Calculated properties

* monoclinic Al8Se7S (space group Cm, No. 8), lead-for-aluminum substitution (site 8 of 8), 1 out of 16: PBE+D3(BJ) energy of substitution 1.9 eV
* hexagonal strontium chromium nitride Sr3CrN3 (space group P63/m, No. 176), iron-for-chromium substitution, 1 out of 4: r²SCAN energy of substitution 1.0 eV